Simulation summary

HfZrBr4Cl4 (space group P2, #3) was studied in HSE06@PBE, where its computed band gap equals 4.36 eV.
Within vdW-DF2, a nanosheet of InGa2AlS6 (indium gallium aluminum sulfide) (space group Cm, #8) (thickness of 2 layers) is found to have a computed band gap of 0.87 eV.